Calculated properties

crystal, system, method, remark, result
HCOOH* → HCOO* + H* on Ir(111) already carrying 2.9 × 10¹⁴ CH2CHCH2/cm², 1.03 nm² cell, RPBE//rev-vdW-DF2, not checked against measurements, reaction energy (each species adsorbed separately) -0.29 eV
adsorbed Al(C2H5)2I → adsorbed Al(C2H5)2 + adsorbed I on θ-CuAl2(101) with Al/Cu termination, -, r²SCAN+rVV10//rev-vdW-DF2, this method puts whole depositions too far uphill; a bond is so stretched that an adsorbate may be little more than its pieces, reaction energy (each species adsorbed separately) 0.11 eV
N2O* → N2* + O* on Ru(0001) precovered with 9.8 O/nm², 1.02 nm² cell, rev-vdW-DF2, not checked against measurements, reaction energy (each species adsorbed separately) -2.23 eV
"fluorinated bixbyite Y2O3(111), with 3.1 F per nm²", "ligand transfer F* + HCl → Cl* + HF, which hands Cl to a top Y atom (originally bonded to 3 O and 3 F), 1.94 nm² cell", rev-vdW-DF2//r²SCAN+rVV10, not checked against measurements; the ligand ends on another atom, reaction energy (from the separated reactants to the separated products) -0.33 eV
the reaction H2* → 2 H* on Al-terminated NiAl(100), -, optB88-vdW//rev-vdW-DF2, not checked against measurements, reaction energy (each species adsorbed separately) -1.07 eV
bond scission in adsorbed C2H2 to give 2 CH* on the Co/Si-terminated surface of CoSi2(110), -, rev-vdW-DF2, not checked against measurements, reaction energy (each species adsorbed separately) 0.26 eV
"Ge(111), with one H on each top Ge atom", "etch step (*Ge)GeF3 + HF(g) + HF(g) → *GeH + GeF4(g) + HF(g) (HF breaking the last Ge-Ge back bond, with a second HF as the proton's relay; once the site has reacted with 2 HF), 1.25 nm² cell", r²SCAN+rVV10, not checked against measurements; may include the relief of strain in an etched pit; other bonds change too, "reaction energy (from the separated reactants to the adsorbed products, before desorption) 0.81 eV"
hfac* + H2O* → Hhfac* + OH* on Rh(100), "Hhfac: hexafluoroacetylacetone (enol), hfac: hexafluoroacetylacetonate", r²SCAN+rVV10//rev-vdW-DF2, not checked against measurements, reaction energy (each species adsorbed separately) -0.38 eV
Al3O3N with an amorphous structure, "reaction Al-N + HCl → Al-Cl + H-N of one molecule with one Al-N bond, at one 1.97 Å bond picked for a low transition state and for a low product, with the attacked Al bonded to 2 O and 2 N, and the leaving N to 4 Al at angles of 106°, 113° and 117° to the bond", r²SCAN+rVV10, this method missed its lab check on reaction energies; a learned potential made the glass; other bonds change too; the search is unsure in glasses with a metal; the molecule falls apart with no barrier; includes a lasting rearrangement of the glass, "reaction energy (from the free gas and the empty glass, negative if favourable) -0.12 eV"
CH3OH* → CH3* + OH* on CH2CHCH2-precovered Mo(110) (2.7 CH2CHCH2/nm²), 1.12 nm² cell, RPBE//rev-vdW-DF2, not checked against measurements, reaction energy (each species adsorbed separately) -1.38 eV
surface reaction CHCCHCHCHO* + O* ⟶ CHCCHCHCO* + OH* on the Pt(111) slab, -, RPBE//rev-vdW-DF2, not checked against measurements, reaction energy (each species adsorbed separately) -0.92 eV
bare TiN(100), "etch step *Ti + *NH2 + HF(g) → *Ti-F + NH3(g) (HF turning NH2 into NH3; once the site has reacted with 2 HF), 1.16 nm² cell", rev-vdW-DF2//r²SCAN+rVV10, not checked against measurements; other bonds change too, "reaction energy (from the separated reactants to the separated products, at the best site found) -0.67 eV"
reaction ZrCp2* → Zr(Cp)* + (Cp)* on Al-terminated D023-ZrAl3(110), -, rev-vdW-DF2, this method puts whole depositions too far uphill, reaction energy (each species adsorbed separately) -0.43 eV
reaction Ti(cyclo[CCHCHCHCHCH])(C6H6)* → Ti(C6H6)* + cyclo[CCHCHCHCHCH]* on Si/Ti-terminated C54-TiSi2(131) (axes a < b < c), -, rev-vdW-DF2, this method puts whole depositions too far uphill, reaction energy (each species adsorbed separately) -0.38 eV
the reaction SiH2Cl2* → SiHCl2* + H* on Si-terminated tetragonal WSi2(112) precovered with 14.5 Si per nm², 1.24 nm² cell, rev-vdW-DF2, not checked against measurements; the surface itself rearranges; the layer rearranges into a lower form than its reference; an adsorbed state may be short-lived; the search may have missed a lower arrangement of the layer, reaction energy (each species adsorbed separately) -1.19 eV
the reaction CHOH* → COH* + H* on Si-terminated ZrSi2(021) (axes c < a < b), -, r²SCAN+rVV10//rev-vdW-DF2, not checked against measurements, reaction energy (each species adsorbed separately) 0.04 eV
the reaction Al(CH3CH(CH2)CH3)(Me-amd)* → Al(CH3CH(CH2)CH3)* + Me-amd* on Al/Ru-terminated RuAl(110), "Me-amd: N,N'-dimethylacetamidinate", optB88-vdW//rev-vdW-DF2, this method puts whole depositions too far uphill, reaction energy (each species adsorbed separately) 0.17 eV
hydrogenated amorphous silicon carbonitride (SiCN:H) with 21% H (modelled as Si46N32C26H28), "reaction Si-H + HBr → Si-Br + H2 of one molecule with one Si-H bond, mean over 3 typical bonds", r²SCAN on r²SCAN+rVV10 geometries, the same calculation in r2SCAN+rVV10 missed its lab check on reaction energies; the glass is a bond-switching model; this glass's gap and easiest reactions may be those of defects; many such bonds gave no path, "reaction energy (from the free gas and the empty glass, with the by-product removed to the gas, negative if favourable) -0.41 eV"
the reaction MoI4* + SiI3* → MoI3* + SiI4* on Mo/Si-terminated tetragonal MoSi2(110), -, RPBE//rev-vdW-DF2, this method puts whole depositions too far uphill, reaction energy (each species adsorbed separately) 1.00 eV
hydroxylated α-cristobalite SiO2(101) with 4.9 single silanols per nm², "reaction O-SiH2(NEt2)* + OH → O-SiH(NEt2)(OH)* + H (ligand's substitution by a radical; following O-H* + SiH2(NEt2)2 → O-SiH2(NEt2)* + HNEt2; the grafted Si is bonded to one O of the surface), 1.63 nm² cell", ωB97M-V//r²SCAN+rVV10 with a CCSD(T) cluster correction, not checked against measurements, "reaction energy (from the separated reactants to the separated products) -1.87 eV; reaction energy (from the separated reactants to the adsorbed products, before desorption) -1.47 eV"
"a-Si2N2O slab carrying 1.7 NH2, 3.4 OH and 3.4 NH per nm² of surface", "etch step (*NH)2(*O)Si(OH) + HF(g) + H2O(g) → (*NH)2(*O)SiF + H2O(g) + H2O(g) (HF replacing OH, with H2O as the proton's relay), at the Si that starts bonded to O at 1.62, O at 1.66, N at 1.70 and N at 1.73 Å, whose 1.62 Å bond breaks, 1.18 nm² cell", HSE06-D3(BJ)//r²SCAN+rVV10, "not checked against measurements; its edge-sharing tetrahedra may be unusually reactive; one patch of a glass that a learned potential made; one site of one small amorphous model; the surface is metastable, as it has a lower form", "reaction energy (from the separated reactants to the separated products) -0.24 eV; reaction energy (from the separated reactants to the adsorbed products, before desorption) -0.95 eV; desorption energy of both gaseous products 0.71 eV"
MgAl2O4 with an amorphous structure, "reaction Mg-O + HF → Mg-F + H-O of one molecule with one Mg-O bond, lowest found in a search over such bonds", rev-vdW-DF2 on r²SCAN+rVV10 geometries, the same calculation in r2SCAN+rVV10 missed its lab check on reaction energies; a learned potential made the glass; the search is unsure in glasses with a metal; the attacked bond doesn't fully break; includes a lasting rearrangement of the glass, "reaction energy (from the free gas and the empty glass, negative if favourable) -1.65 eV"
reaction Al(dmap)Cl2* → Al(dmap)Cl* + Cl* on Al-terminated Ni2Al3(10-11), dmap: 1-dimethylamino-2-propoxide, r²SCAN+rVV10//rev-vdW-DF2, this method puts whole depositions too far uphill, reaction energy (each species adsorbed separately) -0.35 eV
the reaction Si3H8* → SiH3SiHSiH3* + H* on Si-terminated Mo3Si(110) precovered with 3.7 PF3 per nm², 1.35 nm² cell, rev-vdW-DF2, "not checked against measurements; the layer rearranges into a higher form than its reference, and a lower one may exist", reaction energy (each species adsorbed separately) -0.11 eV
"fluorinated ZnO(10-10) in the wurtzite structure, 11.9×10¹⁴ F/cm²", "ligand transfer F* + SiHCl3 → Cl* + SiHFCl2, which hands Cl to a top Zn atom (originally bonded to 4 F and 1 O), 1.34 nm² cell", RPBE//r²SCAN+rVV10, "not checked against measurements; the by-product is still bonded; the surface is metastable, as it has a lower form", "reaction energy (from the separated reactants to the adsorbed products, before desorption) 1.89 eV"
Si(001)-(2×1) with no spectator adsorbates around the reaction site, "reaction SiH2Cl* → SiHCl* + H* (decomposition of an adsorbed fragment; the group's H moves to a surface Si atom that is three or more bonds from its site, and its Si atom bonds to a surface Si atom that is two bonds from its site) at the two atoms of one dimer (Ge-SiH2Cl and Ge-Cl), 2.36 nm² cell", r²SCAN+rVV10, not checked against measurements; the reference surface relaxed to a lower form, "reaction energy (to the product, at the best site found) -0.92 eV"
Hf(NH)F2* → HfF2* + NH* on Hf/N-terminated HfN(100), -, RPBE//rev-vdW-DF2, this method puts whole depositions too far uphill, reaction energy (each species adsorbed separately) 1.47 eV
bare α-Al2O3(1-102), "etch step (*Cl)2(*O)2AlCl → the surface without it + AlCl3(g) (AlCl3 leaving; once the site has reacted with 3 HCl), 1.22 nm² cell", RPBE//r²SCAN+rVV10, not checked against measurements; other bonds change too, reaction energy (to the separated products) 1.29 eV
otherwise clean GaP(110), "reaction CH3* + H* → CH4(g) (recombinative desorption) at two top atoms that face each other across a trough (Ga-CH3 and P-H), 1.25 nm² cell", HSE06-D3(BJ)//r²SCAN+rVV10, not checked against measurements, "reaction energy (to the separated products) -0.22 eV; reaction energy (to the adsorbed products, before desorption) -0.45 eV; desorption energy of the gaseous product 0.23 eV"
reaction MoH2(NH3)Cp2* → MoH2Cp2* + NH3* on Mo/N-terminated β-Mo2N(001), -, r²SCAN+rVV10//rev-vdW-DF2, "this method puts whole depositions too far uphill; an adsorbate's ring lies on the surface, and has nearly left its metal; the program warned about an electronic state", reaction energy (each species adsorbed separately) -0.66 eV
the reaction SiH3Cl* → SiH3* + Cl* on Ni/Si-terminated NiSi(111) precovered with 0.6 iPr-dad per nm², "1.54 nm² cell, iPr-dad: 1,4-diisopropyl-1,4-diazabutadiene", RPBE//rev-vdW-DF2, not checked against measurements; an adsorbed state may be short-lived, reaction energy (each species adsorbed separately) -1.24 eV
the reaction Al(C2H5)2(Cp)* → Al(C2H5)(Cp)* + C2H5* on Al/Cu-terminated η2-CuAl(001) (axes b < c < a), -, optB88-vdW//rev-vdW-DF2, "this method puts whole depositions too far uphill; an adsorbate's ring lies on the surface, and has nearly left its metal", reaction energy (each species adsorbed separately) -0.27 eV